Calculated properties

formula  space group  method  states at the Fermi level per eV per atom of its element (Ca 3d)  states at the Fermi level per eV per atom of its element (Co 3d)  states at the Fermi level per eV per atom of its element (As 4s)  states at the Fermi level per eV per atom of its element (As 4p)
CaCo2As2  I4/mmm  r2SCAN meta-GGA  0.24  0.62  0.028  0.22